Computed values

[HISS] α-quartz SiO2 (P3221), C on O's site next to interstitial K, net spin 1 μB at charge 0 and 0 μB at charge -1 (remark: such values missed their lab check): Franck–Condon relaxation energy in charge state 0 after a vertical transition from charge state -1 = 1.23 eV, Huang–Rhys factor for lattice relaxation after the charge-state change -1 → 0, evaluated in charge state 0 = 20, effective vibrational energy ħΩ of the charge 0 state along the 0/-1 configuration coordinate = 52 meV, Franck–Condon relaxation energy in charge state -1 after a vertical transition from charge state 0 = 1.25 eV, Huang–Rhys factor for lattice relaxation after the charge-state change 0 → -1, evaluated in charge state -1 = 19, effective vibrational energy ħΩ of the charge -1 state along the 0/-1 configuration coordinate = 56 meV